Calculated properties

BeO (P63mc), wurtzite structure; RPBE; cell parameter a 2.735 Å; c-axis length 4.441 Å
aqueous-phase H2O2/HF oxidation of the Si–Si bond in a SiH2F-SiH3 cluster representing silicon, microsolvated by 3 additional waters, 1 M etchant with its components preassociated, oxidation in a single step; ωB97M-V/SMD//B3LYP-D4 (remark: this method missed its lab check); gas-phase electronic contribution to the activation free energy at 25 °C 60.7 kJ mol⁻¹; solvation contribution to the Gibbs free energy of activation (implicit solvent, 25 °C) -34.2 kJ mol⁻¹; ZPE correction to the activation free energy at 25 °C 1.3 kJ mol⁻¹; ΔH‡_thermal (25 °C, excl. ZPE) 0.3 kJ mol⁻¹; activation entropy term −TΔS‡ at 25 °C 48.4 kJ mol⁻¹
the gas-phase dissociative ionization e⁻ + W(CO)4(thf) → W(CO)3(thf) + CO⁺ + 2 e⁻, thf: tetrahydrofuran; B2GP-PLYP-D3(BJ)//ωB97X-D3(BJ) (remark: not checked against measurements); minimum energy thermochemically required for the reaction at 0 K 15.97 eV
interfacial diffusion of Cl along the Ti-terminated Rh(111)–TiN(111) coincidence boundary, surface cell ratio 16:13, misorientation 13.9°, ε1 = -0.4% and ε2 = -0.4% in TiN; RPBE (remark: the same calculation in r2SCAN missed its lab check; an idealized interface); Q ∥ [-101] (incl. any defect formation) 2.65 eV; Q ∥ [1-21] (incl. any defect formation) 2.65 eV; activation energy in the easiest direction minus the bulk value 0.05 eV; Qgb − Qv + E_seg (minimum over directions, E_seg < 0 for segregation) -0.87 eV
interfacial diffusion of Mg along the Ti-terminated Cu(111)–TiN(111) coincidence boundary, surface cell ratio 4:3, misorientation 30°, ε1 = -2.4% and ε2 = -2.4% in TiN; GGA-PBEsol (remark: the same calculation in r2SCAN missed its lab check; an idealized interface); Q ∥ [-101] (incl. any defect formation) 1.56 eV; Q ∥ [1-21] (incl. any defect formation) 1.56 eV; activation energy in the easiest direction minus the bulk value -0.32 eV; Qgb − Qv + E_seg (minimum over directions, E_seg < 0 for segregation) -0.34 eV
x = 1.75 composition of a-SiOₓ modeled by Si40O70, reaction Si-O + HCl → Si-Cl + H-O of one molecule with one Si-O bond, at one 1.64 Å bond picked for a low product, with the attacked Si bonded to 3 O and 1 Si, and the leaving O to 2 Si at an angle of 139° to the bond; PBE0-D3(BJ) on r2SCAN+rVV10 geometries (remark: barely checked against measurements; the glass is a bond-switching model; probably about 0.2 eV too low, to judge by coupled cluster on molecules); ΔE‡ (relative to the separated gas molecule and glass) 1.18 eV; transition-state energy above the molecule's lowest state beside the bond 0.51 eV
bare (111)-oriented Ir, band of the umbrella of CH3 bonded to N (mixed with the antisymmetric deformation of CH3 bonded to N; 7 modes per cell) at the reacting site after the step Ti(NMe2)4 → Ti(NMe2)3* + NMe2*, cell covering 1.0 square nanometres; r2SCAN+rVV10 (remark: the product may have lower forms); participation of the named motion in the band 77 %
clean (110)-oriented AlSb surface, reaction H2O(g) → OH* + H* (dissociative adsorption; OH goes to the Al atom and H to the Sb atom) at two bonded surface atoms (bare Al and bare Sb), cell cross-section 1.61 nm² parallel to the surface; HSE06-D3(BJ)//r2SCAN+rVV10 (remark: not checked against measurements); adsorption energy prior to reaction, negative for binding -1.19 eV; reaction energy from separated reactants to product -0.83 eV
monoclinic HfO2, Lu dopant on a Hf site complexed with a Zr dopant on a Hf site, charge 0, spin 1/2, about C1 symmetry, nucleus: O with 3 Hf at 2.04 to 2.20 Å, 2.69 Å from the atom with the most spin; HSE; smallest-magnitude principal value of the ¹⁷O hyperfine tensor -0.51 MHz; ¹⁷O HFC principal value Aii (second largest in magnitude) -1.01 MHz; oxygen-17 hyperfine interaction tensor eigenvalue farthest from zero -33.6 MHz; core-polarisation term of the isotropic ¹⁷O HFCC 9.20 MHz
amorphous-phase GeS2, one CH4 molecule, at one cell's bottleneck, in a ring of 12 Ge and 12 S atoms, centred 2.61 Å from the nearest atom of the undisturbed glass, closest contact H to S 2.55 Å; rev-vdW-DF2 on r2SCAN+rVV10 geometries (remark: not checked against measurements; a learned potential made the glass); Ea for permeation (highest transition state on the easiest route through the glass vs. the free gas) 0.25 eV; migration barrier from the lowest-energy site to the highest saddle point on the most favorable path through the glass 0.60 eV
Rh(100) with adsorbed CCHCHCC; r2SCAN+rVV10//rev-vdW-DF2 (remark: the same calculation in rev-vdW-DF2 missed its lab check); E_form using CH4 gas and H2 gas as references 5.76 eV
ZrN (Fm-3m), Sb migration by the vacancy mechanism, on Zr's site, paired with a vacancy of Zr; r²SCAN; net Bader charge of the Sb atom in the transition state 0.66 e; local magnetic moment on Sb in the transition state 0 Bohr magnetons; defect relaxation volume in the saddle-point configuration 12.8 Å^3; minimum Sb-N distance at the transition state 2.19 Å; minimum Sb-Zr distance at the transition state 2.74 Å
wurtzite AlN, S dopant on a N site complexed with a missing Al atom, total magnetization (μB): 3 for q = +1, 2 for q = 0; r²SCAN (remark: the spin is unsure); ΔQ (+1/0) 1.10 amu^½ Å; largest shift in atomic position between the relaxed +1 and 0 charge states 0.09 Å
gaseous GaCl2(NEt2), name: dichloro(diethylamido)gallium; G0W0@ωB97X-D3(BJ)//ωB97X-D3(BJ) (remark: not checked against measurements); vertical ionization energy from occupied level 2 (counted from the HOMO, degenerate levels as one) 11.6 eV; vertical ionization energy from occupied level 3 (counted from the HOMO, degenerate levels as one) 11.7 eV; vertical ionization energy from occupied level 4 (counted from the HOMO, degenerate levels as one) 12.2 eV; vertical ionization energy from occupied level 5 (counted from the HOMO, degenerate levels as one) 12.3 eV; vertical ionization energy from occupied level 6 (counted from the HOMO, degenerate levels as one) 12.7 eV; vertical ionization energy from occupied level 7 (counted from the HOMO, degenerate levels as one) 12.9 eV
fluorinated (111)-oriented slab of bixbyite Y2O3 with 3.1 × 10¹⁴ fluorine atoms per cm², ligand transfer F* + TiCl4 → Cl* + TiFCl3, which hands Cl to a top Y atom (originally bonded to 3 O and 3 F), simulation cell with a 1.94 nm² cross-section parallel to the surface; HSE06-D3(BJ)//r2SCAN+rVV10 (remark: not checked against measurements; the ligand ends on another atom); ΔEr from isolated reactants to desorbed products -0.72 eV
polar Pca2₁ phase of ZrO2 with 12.5 cat.% V and N on 6.25% of anion sites, fully relaxed at zero stress, one Zr28V4O60N4 special quasirandom structure, uniform switching path that exchanges the polar and spacer layers; GGA-PBEsol (remark: the same calculation in r2SCAN+rVV10 missed its lab check; the polar phase is strongly distorted; a more distorted form of the stress-free polar phase is lower; real films switch at far lower fields); Ec,int from the path's maximum slope, forward direction 6.6 MV/cm; intrinsic coercive field from the maximum slope of the switching path, backward 2.2 MV/cm
monoclinic Ga2O3, In dopant on a Ga site complexed with a missing Ga atom, charge -1, spin 1, on the Ga site with 4 O at a mean 1.84 Å and the Ga site with 6 O at a mean 2.00 Å, about Cs symmetry, nucleus: O with 2 Ga at 1.98 Å, with the most spin; HSE; p-orbital spin population in the atom's PAW sphere 0.734 electrons
initially bare Cu(110), then modified (added S: 16.7 per nm²), recoil ejection of S from the surface, kick along the outward normal to the S atom, which has 4 S-Cu bonds to the surface and is outermost, 0.72 nm² cell at 0 K, one trajectory after a recoil of 5.734 eV; r2SCAN molecular dynamics; local moment μ_S (within atomic spheres, t = 9.11 fs) 0.00 Bohr magnetons; local moment μ_S (within atomic spheres, t = 19.53 fs) 0.00 Bohr magnetons; local moment μ_S (within atomic spheres, t = 32.38 fs) 0.60 Bohr magnetons; local moment μ_S (within atomic spheres, t = 45.71 fs) 0.74 Bohr magnetons; local moment μ_S (within atomic spheres, t = 66.15 fs) 0.88 Bohr magnetons; local moment μ_S (within atomic spheres, t = 91.38 fs) 0.96 Bohr magnetons
V (Im-3m, #229), B at an interstitial site, most stable position, B coordination: 6 V; r²SCAN (remark: run without spin, though r2SCAN would give the crystal moments); shortest B-V interatomic distance 2.00 Å; distance from B to the nearest ideal V lattice site 1.49 Å
polar o-HfO2 with 6.25% of the cations replaced by Ca and 3.12% of the O sites left vacant as compensation, (001)-oriented film at 0% epitaxial strain, biaxial, one Hf30Ca2O62 special quasirandom structure, uniform switching through the t-phase; HSE06 on r2SCAN+rVV10 geometries (remark: not checked against measurements; the tetragonal structure is distorted); barrier height for polarization switching 55.1 meV per formula unit
amorphous oxide with a metal composition of In:Ga:Zn = 1:2:1, In atom (neighbours O at 2.09, 2.11, 2.15, 2.17 and 2.34 Å; nearest metal Ga at 3.04 Å; 4.83 Å from the defect) at an O vacancy with two H 2.4 and 2.7 Å away (charge +1; as H2; the missing O was bonded to 1 In, 1 Ga and 1 Zn; the metals nearest to the vacant site are Ga at 2.0 Å, Zn at 2.0 Å, In at 2.9 Å, Ga at 3.1 Å and Ga at 3.2 Å); HSE06 on r2SCAN geometries (remark: not checked against measurements; a learned potential made the glass; this method's Ga and In couplings were 30 to 70% too small in two measured radicals; the isotropic part lacks core polarization; this form is never the stable one in HSE06); isotropic ¹¹⁵In HFCC 107 MHz; principal hyperfine parameter Aii of ¹¹⁵In (smallest in magnitude) 105 MHz; intermediate-magnitude principal value of the ¹¹⁵In hyperfine tensor 106 MHz; principal hyperfine parameter Aii of ¹¹⁵In (largest in magnitude) 109 MHz
Ruddlesden-Popper phase Ba5Ti4O13, stress-free, space group Fmm2, the ideal Ruddlesden-Popper cell's axes a ≤ b; GGA-PBEsol (remark: not checked against measurements); average inter-octahedral bond angle at the shared anions 174.0 °; largest deviation of α, β or γ from 90° 0.1 °
amorphous oxide with a metal composition of In:Ga:Zn = 5:1:6, O atom (bonded to 1 Ga and 3 Zn; 3.88 Å from the defect) at interstitial H (charge -1; as H on metal; nearest metals Zn at 1.6 Å, Zn at 1.9 Å, In at 2.0 Å, Zn at 2.2 Å and In at 3.4 Å); r²SCAN (remark: not checked against measurements; a learned potential made the glass; usually not the lowest form at this charge; without the cell's charged background, about 0.2 eV higher per unit of positive charge; with the core hole its sign may differ); initial-state O 1s core-level shift (CLS) from the mean O binding energy in the defect-free film 0.56 eV; O 1s BE shift (initial state only, same atom, defective minus pristine) 0.02 eV
amorphous oxide with a metal composition of In:Ga:Zn = 2:1:2, Zn atom (bonded to 4 O; 2.36 Å from the defect) at interstitial H (charge -1; as a hydroxyl; nearest metals Zn at 2.4 Å, In at 2.5 Å, Zn at 2.6 Å, Zn at 3.0 Å and In at 3.0 Å); r²SCAN (remark: not checked against measurements; a learned potential made the glass; it may ionize in a larger cell; metals trap two of the electrons, and in HSE06 such forms are almost never as stable as charge +1; includes a lasting rearrangement of the glass; without the cell's charged background, about 0.2 eV higher per unit of positive charge; with the core hole its sign may differ); initial-state Zn 1s core-level shift (CLS) from the mean Zn binding energy in the defect-free film -0.40 eV; Zn 1s BE shift (initial state only, same atom, defective minus pristine) -0.01 eV
tantalum substituted for silicon at the coincidence interface between silicon-terminated CoSi2(111) and beta-Si3N4(0001), preferred site, area per solute 0.49 nm², surface cell ratio 4:1, relative rotation 0°, residual Si3N4 strain -1.2% / -1.2%; r²SCAN (remark: an idealized interface, with no sites tried inside the Si3N4); nearest N neighbour distance from the Ta solute 1.96 Å; nearest Co neighbour distance from the Ta solute 2.36 Å; nearest Si neighbour distance from the Ta solute 2.60 Å; Ta solute charge from Bader analysis 1.60 e; magnetic moment of the Ta solute (Hirshfeld) 0.00 Bohr magnetons; Voronoi volume of the Ta solute 14.7 Å^3
rutile SnO2 (P42/mnm), Co on Sn's site, neutral, 1 unpaired electron; GGA-PBEsol (remark: sensitive to a small gap between the defect's levels); k_stretch(Co–O) for the 2 nearest O atoms 2.7 eV/Å²; Co–O stretching force constant for the 3rd to 6th nearest O atoms 4.0 eV/Å²
free-standing θ-Al2O3(010) slab (C2/m) with 12 cation layers, 11.8 x 2.9 x 5.6 Å reference cell for hkl, uncovered surfaces; r2SCAN+rVV10 (remark: not checked against measurements); average bond length of 2-fold coordinated surface O 1.75 Å; average Bader charge of 2-fold coordinated surface O -1.62 e; average bond length of 3-fold coordinated surface O 1.85 Å; average Bader charge of 3-fold coordinated surface O -1.66 e
bilayer of PtSSe (S-Pt-Se from the bottom) in AbC BaC stacking, bottom-up stacking notation, uppercase anions; DFT-LDA (remark: not checked against measurements); relative energy ΔE (reference: AbC AcB stacking) -15.74 meV per unit cell; vdW gap d_vdW (atomic plane to atomic plane) 2.610 Å; potential step ΔV (upper minus lower vacuum) 968.7 mV; wavenumber of the rigid-layer shear mode 22.5 1/cm; layer-breathing mode (LBM) frequency for rigid layers 33.4 1/cm
Sn(NMe2)4 adsorbed on Si(100)-(2×1), with one F on each dimer atom, molecular adsorbate, areal density 0.85 nm⁻²; r2SCAN+rVV10 (remark: at best metastable, as a reacted form is lower in r2SCAN+rVV10); Bader charge on the adsorbate (net, positive for electron loss) 0.14 e; vacuum level shift upon adsorption -1.66 eV
α-cristobalite SiO2(101) at 4.9 NH2/nm², etch step (*O)3Si(NH2) + HCl(g) → (*O)3SiCl + NH3(g) (HCl replacing NH2), computational cell spanning 1.63 nm² in the surface plane; r2SCAN+rVV10 (remark: the saddle covers only a later part of the step; the surface is metastable, as it has a lower form); zero-point energy difference, transition state minus isolated reactants 0.16 eV
rutile GeO2 (P42/mnm) containing 7.5×10²⁰ cm⁻³ substitutional Ta on Ge sites (2.08% site fraction), periodic charge-neutral doping, pristine r2SCAN lattice constants, SOC not included; TASK on r2SCAN geometries (remark: not checked against measurements); CB velocity ratio (doped/undoped, corrected for zone folding, at the EF expected for 1 e⁻ per dopant) 0.99; unfolded CB spectral weight at EF assuming 1 e⁻ per dopant 97 %; Ta contribution to the conduction band at the energy reached by filling it with one electron per dopant 0.2 %; host CB weight on the substitution site before doping (at EF for one electron per dopant) 1.2 %
ordered Hf0.5Zr0.5O2 (Pc, #7), Al dopant on a Zr site complexed with a W dopant on a Hf site, polar orthorhombic phase, Hf and Zr in alternate (001) planes, charge -1, spin 1, about C1 symmetry, nucleus: W with 7 O at 2.02 to 2.27 Å, part of the defect and with the most spin; DD-PBE0 on HSE06 geometries (remark: transition-metal guests' couplings missed their lab check; much of the isotropic part may be the PAW potential's error; the PAW potential made test molecules' isotropic parts too large; the orbital term is left out, and may be large; the isotropic part lacks core polarization); A_iso(¹⁸³W) -197 MHz